Q: What does a search for hops corrected in HSE06 (with a learned potential, which alone relaxed some or all structures) give for Mn2In2O7 [Fd-3m, cubic] (ion: H, by: interstitial, directions: 3)?
A: The migration barrier for interstitial H in all three directions, by HSE06 is 0.53 eV.